## Nb (Im-3m), in shear on (001) along [100], other stresses relaxed
r2SCAN results
remark: the structure may change to another form before the highest stress
shortest interatomic distance d(Nb–Nb) at the highest stress for pairs that were neighbours before straining: 2.65 Å
length of the longest original Nb–Nb bond at the stress maximum: 3.51 Å